Computed values

crystal	case	functional	remark	result
a-InGaZnO (In:Ga:Zn = 1:3:2)	Ga atom (bonded to 4 O at 1.85 to 1.90 Å), defect-free, quenched sample 4	LAK on r2SCAN geometries	such values missed their lab check; a learned potential made the glass	gallium-71 quadrupolar coupling C_Q -9.0 MHz
amorphous InGaZnO4 generated with a cooling rate of 270 K/ps	Ga atom (bonded to 5 O at 1.88 to 2.00 Å), defect-free, quenched sample 7	LAK on r2SCAN geometries	such values missed their lab check; a learned potential made the glass; the sign means little, as η is near 1	gallium-71 quadrupolar coupling C_Q -17.1 MHz
a-InGaZnO (In:Ga:Zn = 2:1:2)	Ga atom (bonded to 4 O; to 5 O without the defect; 2.46 Å from the defect) at an O vacancy holding two H (charge 0; as two H on metals; the missing O was bonded to 1 In, 1 Ga and 2 Zn; nearest metals Zn at 2.0 Å, Zn at 2.0 Å, Ga at 2.5 Å, In at 2.8 Å and Zn at 3.1 Å)	LAK on r2SCAN geometries	such values missed their lab check; a learned potential made the glass; includes a lasting rearrangement of the glass	gallium-71 quadrupolar coupling C_Q 43.4 MHz
amorphous form of Ga2O3	Ga atom (bonded to 5 O; 2.53 Å from the defect) at an O vacancy holding one H (charge +1; as H on metal; the missing O was bonded to 3 Ga; nearest metals Ga at 1.7 Å, Ga at 2.5 Å, Ga at 2.6 Å, Ga at 3.6 Å and Ga at 3.6 Å)	DFT (r2SCAN)	such values missed their lab check; a learned potential made the glass; includes a lasting rearrangement of the glass	gallium-71 quadrupolar coupling C_Q 24.7 MHz; asymmetry parameter of the nuclear quadrupole interaction 0.14
a-InGaO (In:Ga = 1:1)	Ga atom (with a share of the trapped electrons; neighbours O at 1.89, 1.93 and 1.96 Å; nearest metal In at 2.77 Å; 1.69 Å from the defect) at an O vacancy holding one H (charge -1; as H on metal; the missing O was bonded to 3 In and 1 Ga; nearest metals Ga at 1.7 Å, In at 1.8 Å, In at 2.5 Å, Ga at 3.6 Å and Ga at 3.7 Å)	HSE06 on r2SCAN geometries	such values missed their lab check; a learned potential made the glass; metals trap two of the electrons, and in HSE06 such forms are almost never as stable as charge +1	gallium-71 quadrupolar coupling C_Q -27.6 MHz; asymmetry parameter of the nuclear quadrupole interaction 0.11
amorphous In-Ga-Zn oxide (In:Ga:Zn = 3:2:1)	Ga atom (bonded to 4 O; 3.19 Å from the defect) at an O vacancy holding one H (charge +1; as H on metal; the missing O was bonded to 2 In and 1 Zn; nearest metals In at 1.9 Å, Zn at 2.3 Å, In at 2.6 Å, Ga at 2.9 Å and Ga at 3.3 Å)	DFT (r2SCAN)	such values missed their lab check; a learned potential made the glass; includes a lasting rearrangement of the glass; the sign means little, as η is near 1	gallium-71 quadrupolar coupling C_Q -9.8 MHz; asymmetry parameter of the nuclear quadrupole interaction 0.94
amorphous In-Ga oxide (In:Ga = 1:5)	Ga atom (bonded to 4 O; 2.57 Å from the defect) at interstitial H (charge -1; as H on metal; nearest metals Ga at 1.6 Å, Ga at 2.6 Å, Ga at 3.1 Å, Ga at 3.2 Å and Ga at 3.3 Å)	DFT (r2SCAN)	such values missed their lab check; a learned potential made the glass; usually not the lowest form at this charge	gallium-71 quadrupolar coupling C_Q 8.6 MHz; asymmetry parameter of the nuclear quadrupole interaction 0.85
a-InGaZnO (In:Ga:Zn = 2:1:3)	Ga atom (bonded to 4 O; 3.57 Å from the defect) at interstitial H (charge -1; as a hydroxyl; nearest metals Zn at 2.4 Å, Zn at 2.5 Å, In at 2.6 Å, In at 2.6 Å and In at 2.7 Å)	LAK on r2SCAN geometries	such values missed their lab check; a learned potential made the glass; metals trap two of the electrons, and in HSE06 such forms are almost never as stable as charge +1; includes a lasting rearrangement of the glass; the sign means little, as η is near 1	gallium-71 quadrupolar coupling C_Q 16.8 MHz
a-InGaZnO (In:Ga:Zn = 3:1:2)	Ga atom (bonded to 4 O; 3.51 Å from the defect) at an O vacancy holding one H (charge +1; as H on metal; the missing O was bonded to 1 In and 3 Zn; nearest metals Zn at 2.0 Å, In at 2.1 Å, Zn at 2.4 Å, Zn at 2.5 Å and Zn at 3.4 Å)	LAK on r2SCAN geometries	such values missed their lab check; a learned potential made the glass	gallium-71 quadrupolar coupling C_Q 13.8 MHz
a-GaZnO (Ga:Zn = 1:2)	Ga atom (bonded to 4 O at 1.82 to 1.90 Å), defect-free, quenched sample 1	DFT (r2SCAN)	such values missed their lab check; a learned potential made the glass	gallium-71 quadrupolar coupling C_Q -10.1 MHz; asymmetry parameter of the nuclear quadrupole interaction 0.73
a-GaZnO (Ga:Zn = 1:1)	Ga atom (bonded to 4 O at 1.81 to 1.95 Å), defect-free, quenched sample 2	r2SCAN with semicore states	such values missed their lab check; a learned potential made the glass; the sign means little, as η is near 1	gallium-71 quadrupolar coupling C_Q -17.5 MHz
amorphous In-Ga oxide (In:Ga = 3:1)	Ga atom (with a share of the trapped electrons; neighbours O at 1.91, 1.94 and 2.02 Å; nearest metal In at 2.91 Å; 1.58 Å from the defect) at an O vacancy (charge 0; the missing O was bonded to 2 In and 1 Ga; nearest metals Ga at 1.6 Å, In at 2.2 Å, In at 2.6 Å, Ga at 3.0 Å and In at 3.6 Å)	HSE06 on r2SCAN geometries	such values missed their lab check; a learned potential made the glass	gallium-71 quadrupolar coupling C_Q -20.6 MHz; asymmetry parameter of the nuclear quadrupole interaction 0.80
a-InGaZnO (In:Ga:Zn = 2:1:1)	Ga atom (bonded to 4 O; 3.23 Å from the defect) at interstitial H (charge -1; as a hydroxyl; nearest metals Zn at 2.4 Å, Zn at 2.5 Å, In at 2.6 Å, In at 2.8 Å and In at 3.0 Å)	DFT (r2SCAN)	such values missed their lab check; a learned potential made the glass; metals trap two of the electrons, and in HSE06 such forms are almost never as stable as charge +1	gallium-71 quadrupolar coupling C_Q 18.2 MHz; asymmetry parameter of the nuclear quadrupole interaction 0.19